[r²SCAN-L] Pb₂SnNb₃O₉ (No. 65), under +2.25% shear between [100] and [001]: density of states within about 0.4 eV of the Fermi level = 0.377 states/eV per atom